First-principles data

DD-RSH-CAM predicts that MgHgC4N4S4 (I-4) (on the lattice of CdHgC4N4S4) has a theoretical smallest direct gap of 5.255 eV.
HSE06 predicts that tetragonal Ni₈CrV (#83) has a B_0 of 234 GPa.
r2SCAN predicts that tetragonal CoHf₃ (#123) has a formation enthalpy of -0.09 eV/atom.
LDA predicts that K2NaLiTe2 (P-4m2) has a m_e* of 0.22 m_e.